zinc-blende BAs, Ag at the B position
functional: hybrid DFT (HSE06)
shortest Ag–As bond length, q = -2: 2.31 angstrom
off-center distance of the Ag dopant, charge state -2: 0.06 angstrom